Ge2PtRhZn4 (space group P-6m2); DFT-r2SCAN; DOS at the Fermi level (SOC included): 0.19 per eV per atom
Nb3Te8V (space group R-3m); r2SCAN+rVV10; DOS at the Fermi level (SOC included): 0.33 per eV per atom
Ge2LiPtY (space group I-4m2); DFT-r2SCAN; DOS at the Fermi level (SOC included): 0.29 per eV per atom
Pd3PtSr2Zn4 (space group P-4m2); DFT-r2SCAN; DOS at the Fermi level (SOC included): 0.26 per eV per atom